DFT results

cubic ordered AlSb$_{0.75}$As$_{0.25}$ (P-43m, No. 215), Au substitutional on Al, ordered alloy / r2SCAN+rVV10 / shortest Au–As bond length, q = +1 2.49 angstrom / magnitude of the Au displacement from its lattice site for defect charge +1 0.22 angstrom / shortest Au–As bond length, q = -2 2.51 angstrom / magnitude of the Au displacement from its lattice site for defect charge -2 0.11 angstrom
cubic ordered AlSb$_{0.125}$As$_{0.875}$ (F-43m, No. 216), Au substitutional on Al, site 16e of an ordered alloy, neighbours 3×As and 1×Sb, ⟨d⟩ = 2.49 Å / r2SCAN meta-GGA / shortest Au–As bond length, q = 0 2.49 angstrom / magnitude of the Au displacement from its lattice site for defect charge 0 0.19 angstrom / shortest Au–As bond length, q = -1 2.52 angstrom / magnitude of the Au displacement from its lattice site for defect charge -1 0.19 angstrom / shortest Au–As bond length, q = -2 2.50 angstrom / magnitude of the Au displacement from its lattice site for defect charge -2 0.45 angstrom